DFT results

[LDA on r²SCAN+rVV10 geometries] shorted parallel-plate capacitor made of (0001)-oriented WZ Ga0.67Sc0.33N and (111)-oriented, nitrogen-terminated NbN electrodes, t_FE = 8 cation layers, ordered alloy (minority-cation zigzag chains), B1-NbN strained to match the FE, single domain, abrupt electrode/FE interfaces (remark: the same calculation in HSE06 missed its lab check; the electrode is strained by up to 6.2%; an electrode reconstructed): electron barrier (interface that the polarization points away from) = 1.79 eV, electron barrier (interface that the polarization points toward) = 1.28 eV, hole barrier (interface that the polarization points away from) = 1.28 eV, hole barrier (interface that the polarization points toward) = 1.79 eV
[RPBE on r²SCAN+rVV10 geometries] a shorted capacitor of wurtzite AlN (0001) between Si-ended NiSi2(001) electrodes, 8 cation planes thick, fluorite-type NiSi2 strained to fit the film, abrupt single-domain model (remark: the same calculation in HSE06 missed its lab check; an electrode reconstructed): electron barrier (interface that the polarization points away from) = 1.25 eV, electron barrier (interface that the polarization points toward) = 1.96 eV, hole barrier (interface that the polarization points away from) = 3.11 eV, hole barrier (interface that the polarization points toward) = 2.40 eV
[RPBE on r²SCAN+rVV10 geometries] MFM capacitor at V = 0 (film: Pca21 Hf0.5Zr0.5O2 (001), both electrodes: Mo (110)), 8 cation planes thick, ordered alloy, bcc Mo strained to fit the film, abrupt single-domain model, polarization counted from cubic fluorite, with Ta in place of all the outermost cations and 1/2 O added for each outermost cation at its top interface, polarized toward the top interface (remark: the same calculation in HSE06 missed its lab check): electron barrier (interface that the polarization points away from) = 1.45 eV, electron barrier (interface that the polarization points toward) = 1.07 eV, hole barrier (interface that the polarization points away from) = 2.70 eV, hole barrier (interface that the polarization points toward) = 3.09 eV
[PBEsol on r²SCAN+rVV10 geometries] T-phase (P4mm) PbTiO3 (001) layer between two grounded Pt (001) contacts, 17 cation planes thick, ending in TiO2, fcc Pt strained to fit the film, abrupt single-domain model, with Hf in place of all the outermost cations at its top interface, polarized toward the top interface (remark: the same calculation in HSE06 missed its lab check; a band edge may be pinned at the Fermi level): electron barrier (interface that the polarization points away from) = 0.88 eV, electron barrier (interface that the polarization points toward) = 1.44 eV, hole barrier (interface that the polarization points away from) = 0.85 eV, hole barrier (interface that the polarization points toward) = 0.29 eV